DFT results

At the MS-B86bl level, Ir substituting for Ta in α-Ta2C in P-3m1 (1 in 18) (remark: doubtful: it includes the strain energy of another functional's geometry) shows a substitution energy of 1.82 eV.
According to DFT (PBEsol), the (101) surface of SrGa6 in P4/nbm (7.2 Å film) (remark: doubtful: the cells may differ in a second way, such as a distortion that only some of them made, so their differences needn't come from the stated change) has a surface energy of 0.89 J/m².
At the rSCAN level, ZrTe2 in P63mc shows a density of states within about 0.4 eV of the Fermi level of 0.279 states/eV per atom.
At the DFT-LDA level, a Zr(Nb) center in 2H-NbSe2 (1 in 8) (remark: doubtful: the cells may differ in a second way, such as a distortion that only some of them made, so their differences needn't come from the stated change) shows a density of states within about 0.4 eV of the Fermi level of 0.668 states/eV per atom.
At the DFT (r2SCAN) level, a (100) slab of orthorhombic AgCo2NiF8 in Cmmm (9.9 Å film) (remark: not the ground state) shows a surface energy of 0.79 J/m².
At the DFT-LDA level, a P(O) center (site 2 of 2) in minium (Pb3O4) (1 in 16) (remark: doubtful: it includes the strain energy of another functional's geometry) shows a substitution energy of 4.56 eV.
At the DFT (PBEsol) level, a (101) slab of tetragonal Ta4FeRh in P4/mcc (7.8 Å film) shows a work function of 4.41 eV.
According to DFT (r2SCAN), a (100) slab of tetragonal Cs2UO4 in I4/mmm (10.9 Å film) has a surface energy of 0.52 J/m².